When La-doped tetragonal (P42/nmc) ZrO2 with La on 12.5% of cation sites and compensating vacancies on 3.12% of O sites (-2% biaxial strain relative to the polar phase's (111) plane, lowest-energy orientation for this phase, one Zr28La4O62 SQS cell) is calculated with HSE06 on r2SCAN+rVV10 geometries (remark: the same calculation in r2SCAN+rVV10 missed its lab check; the tetragonal cell is distorted, and is tetragonal only on average), the energy relative to the antipolar Pbca film is -52.1 meV per formula unit.